{"compound": "amorphous In-Zn oxide (In:Zn = 1:1)", "system": "Zn atom (neighbours O at 1.91, 1.95 and 1.99 Å; H at 1.64 Å; nearest metal Zn at 2.62 Å; 1.64 Å from the defect) at interstitial H (charge -1; as H on metal; nearest metals Zn at 1.6 Å, Zn at 1.7 Å, In at 3.3 Å, Zn at 3.5 Å and In at 3.6 Å)", "method": "r2SCAN ΔSCF", "remark": "not checked against measurements; a learned potential made the glass; usually not the lowest form at this charge; without the cell's charged background, about 0.2 eV higher per unit of positive charge", "Zn 2p BE shift vs. mean Zn BE of the defect-free film [eV]": -0.40}
{"compound": "O vacancy in the near-interface region of the SiO2/4H-SiC stack with polar interfaces, model 3", "system": "depth 2.3 Å in a-SiO2 from interface 2 with the C face (000-1) of 4H-SiC, site with 2 Si neighbours", "method": "HSE06", "remark": "one site in one model; one charge is only metastable; this method missed its lab check", "ε(+1/0) − E_VBM, a-SiO2 [eV]": 1.87, "conduction band minimum of amorphous SiO2 minus the (+1/0) charge transition level [eV]": 5.61}
{"compound": "diamond-cubic Ge", "space_group": "Fd-3m", "system": "Mn on Ge's site, at the measured lattice, charge -1, spin 2, about Cs symmetry, nucleus: Ge with 3 Ge at 2.43 to 2.45 Å and 1 Mn at 2.50 Å, 2.5 Å from the atom with the most spin", "method": "PBEsol on HSE06 geometries", "net unpaired spin inside the atomic Voronoi polyhedron [electrons]": -0.083}
{"compound": "amorphous SiO2 with 4.1 OH groups per square nanometer", "system": "reaction O-H* + O-Mn(C5H5)* → (O)2Mn* + CpH (later ligand exchange; following O-H* + MnCp2 → O-Mn(C5H5)* + CpH; the grafted Mn is bonded to one O and one OH of the surface), in-plane supercell area 1.45 nm²", "method": "r2SCAN+rVV10", "remark": "one patch of a glass that a learned potential made", "Bader charge of the reacting O atom at the transition state [e]": -1.49, "Bader charge of the reacting H atom at the transition state [e]": 0.43, "Bader charge of the reacting Mn atom at the transition state [e]": 1.43}
{"compound": "Co", "space_group": "Fm-3m", "system": "complex of substitutional Mn_Co with off-centre F_Co, 108-site supercell, pair separation 2.05 Å, lattice-site separation 2.48 Å, 2 common host neighbors, F coordinated by 2 Co", "method": "r²SCAN", "remark": "this method missed its lab check on indium's pairs in Cu and Ag; r2SCAN overstates cobalt's moment; may include binding to the vacancy beside F", "binding energy of the complex (positive if association is favoured) [eV]": 0.188}
{"compound": "a single N adatom on Ru(10-10)", "method": "RPBE", "remark": "not checked against measurements; the program warned about an electronic state; the slab's magnetism may be an artefact", "adsorption energy referenced to the isolated gas-phase atom (negative if bound) [eV]": -5.453}
{"compound": "zinc-blende GaAs", "space_group": "F-43m", "system": "Sn on As's site, charge +1, 2 unpaired electrons, no free-carrier scattering, 1e20 defects/cm³", "method": "HSE06 (partly with r2SCAN force constants) + T-matrix and Boltzmann transport", "remark": "the same calculation in r2SCAN missed its lab check on dopants that give free carriers; the defect's scattering is probably a little low; leaves out scattering by the defect's spin or reorientation; rough, as its electronic state depends on the k-points", "average phonon-defect relaxation rate 1/τ at 0.5 THz, force-constant change only [ns⁻¹]": 0.044, "average phonon-defect relaxation rate 1/τ at 1 THz, force-constant change only [ns⁻¹]": 1.0, "average phonon-defect relaxation rate 1/τ at 1.5 THz, force-constant change only [ns⁻¹]": 11, "average phonon-defect relaxation rate 1/τ at 2 THz, force-constant change only [ns⁻¹]": 69, "average phonon-defect relaxation rate 1/τ at 3 THz, force-constant change only [ns⁻¹]": 55, "average phonon-defect relaxation rate 1/τ at 4 THz, force-constant change only [ns⁻¹]": 17}
{"compound": "α-phase AlF3(11-20)", "system": "reaction Al(NH3)2* + 3 F* → Al vacancy + AlF3(NH3)2(g) at a top Al atom (originally bonded to 5 F), 1.39 nm² slab cell", "method": "RPBE//r2SCAN+rVV10", "remark": "not checked against measurements; a state may be metastable", "desorption energy (E_des) of the etch product [eV]": 2.42}